Calculated properties

[HSE06 hybrid DFT] Sc4Ru3Ga (space group R-3m), (10-10) surface, 5.2 Å film: theoretical bandgap energy = 0.0 eV
[HSE06+D3] Ba5Pb3O8 (space group I4mm): theoretical bandgap energy = 2.8 eV
[r2SCAN meta-GGA] GeSiC (space group I41md), (110) surface, 3.6 Å film: theoretical bandgap energy = 0.0 eV
[HSE06 hybrid DFT] CaIrNiP2 (space group I-4m2): theoretical bandgap energy = 0.0 eV
[r2SCAN+rVV10] Cu2MoSe4 (space group I-42m), free-standing 2D crystal, 1 layer: theoretical bandgap energy = 1.1 eV
[r2SCAN+SOC] molybdenum diarsenide (space group C2/m), (110) surface, 9.1 Å film: theoretical bandgap energy = 0.0 eV; vs measured: bulk MoAs2 (C2/m): band gap 0 eV (a metal, no gap)
[DFT-LDA] hcp Ba (space group P63/mmc), (10-10) surface, 11.3 Å film: theoretical bandgap energy = 0.0 eV; vs measured: bulk Ba (bcc, Im-3m): band gap 0 eV (a metal, no gap)
[DFT (PBEsol)] CoSI (space group C2/m), sheet, 2 layers: theoretical bandgap energy = 0.3 eV
[HSE12] GaAl4P2As3 (space group Imm2): theoretical bandgap energy = 2.3 eV
[DFT (PBEsol)] MgPd2Ga (space group Fm-3m), (110) surface, 8.7 Å film: theoretical bandgap energy = 0.0 eV
[HISS] ScVO3 (space group R-3): theoretical bandgap energy = 4.1 eV
[HSE06 hybrid DFT] K2PdCdHgCl8 (space group Cm): theoretical bandgap energy = 3.4 eV
[HSE06 hybrid DFT] Ag2Zn2TeO6 (space group C2/m), (010) surface, 13.8 Å film: theoretical bandgap energy = 2.3 eV
[r2SCAN+SOC] YScPd (space group P-62m): theoretical bandgap energy = 0.0 eV
[r2SCAN+rVV10] MgScZr (space group P4/nmm): theoretical bandgap energy = 0.0 eV
[r2SCAN+rVV10] RbI2 (space group I4/mmm): theoretical bandgap energy = 1.7 eV
[N12-SX] Mg2Nb2O7 (space group C2/m): theoretical bandgap energy = 5.3 eV
[DFT-LDA] barium aluminate (space group Ama2): theoretical bandgap energy = 4.0 eV; vs measured: BaAl2O4 (P63): band gap 5.8 eV (approximate)
[WC] AgZn4 (space group Immm), (110) surface, 9.2 Å film: theoretical bandgap energy = 0.0 eV
[vdW-DF2] BaSr3Ni2Bi2O12 (space group P-4m2): theoretical bandgap energy = 0.0 eV
[HSE06 hybrid DFT] LaPdSn2 (space group Cmcm), (100) surface, 4.5 Å film: theoretical bandgap energy = 0.0 eV
[DFT (PBEsol)] TaNb2W8 (space group C2/m): theoretical bandgap energy = 0.0 eV
[HSE06 hybrid DFT] Rb3NiO2, (100) thin film, about 9 Å thick (remark: doubtful): theoretical bandgap energy = 0.9 eV
[DFT (PBEsol)] Rh3Ga (space group I4/mmm): theoretical bandgap energy = 0.0 eV
[HISS+SOC] SrSnF6 (space group Fm-3m), (001) surface, 17.5 Å film: theoretical bandgap energy = 8.6 eV
[HSE06+D3(BJ)] Pt4S3Se3Te2 (space group Cm): theoretical bandgap energy = 0.0 eV
[r2SCAN+rVV10] MgIrGe (space group P4/nmm), (100) surface, 12.2 Å film: theoretical bandgap energy = 0.0 eV
[TASK] AgAl (space group P4/nmm), (100) surface, 8.6 Å film: theoretical bandgap energy = 0.0 eV
[HSE03] NiCuTe (space group P4/nmm): theoretical bandgap energy = 0.0 eV
[GW (G0W0@r2SCAN)] Sr2AsI, (11-20) thin film, about 9 Å thick (on the ordered crystal's own axes): theoretical bandgap energy = 2.4 eV
[rVV10] W2S3Te (space group C2/m): theoretical bandgap energy = 0.6 eV
[DFT (PBEsol)] SrAuAs (space group I41md), (110) surface, 12.4 Å film: theoretical bandgap energy = 0.2 eV